Simulation summary

| compound | case | method | r_Ru–H (breaking bond) [Å] | MBO(Ru–H) for the breaking bond | r_H–Cl (breaking bond) [Å] | MBO(H–Cl) for the breaking bond | Ru-Cl distance (forming bond) [Å] | MBO(Ru···Cl) for the bond being formed |
|---|---|---|---|---|---|---|---|---|
| transition state for conversion of RuH2(PF3)4 and HCl into RuHCl(PF3)4 and H2 by homogeneous vapor-phase protonolysis | singlet path | ωB97X-V | 2.51 | 0.17 | 1.29 | 0.94 | 3.07 | 0.20 |